Simulation summary

Calculations on NaBaBi in P-62m with the RPA on formation and cohesion (on PBEsol's orbitals) yield a compound formation energy from RPA total energies of -0.93 eV atom⁻¹ and a cohesive energy E_coh from ACFDT-RPA of 2.69 eV atom⁻¹.
Calculations on ScNiAs in F-43m with the RPA on formation and cohesion (on PBEsol's orbitals) (remark: from grey As) yield a compound formation energy from RPA total energies of -1.05 eV atom⁻¹.